formula  system  theory  remark  log10 of the net rate per site in s⁻¹ at 150 °C, ignoring competing reactions  log10 of the net rate per site in s⁻¹ at 250 °C, ignoring competing reactions  log10 of the net rate per site in s⁻¹ at 350 °C, ignoring competing reactions  log10 of the net rate per site in s⁻¹ at 450 °C, ignoring competing reactions
a-SiO2 with a surface OH coverage of 4.1 per nm²  reaction OH* + toluidine → C7H8N* + H2O (toluidine = p-toluidine), in-plane cell area 1.45 nm², pressure of the gas 10 Pa  transition-state theory on ωB97M-V//r²SCAN+rVV10  r2SCAN+rVV10 missed its lab check on sticking probabilities; one patch of a glass that a learned potential made; the slab has a lower form  -9.7  -8.2  -7.3  -6.6